Compound, Symmetry, Method, Spacing between the uppermost valence band and the next one of like spin [eV]
Cs2Er2PuS6, C2/m, r²SCAN+rVV10, 0.27
Ag2VCl5, Imm2, r²SCAN+U+rVV10, 0.02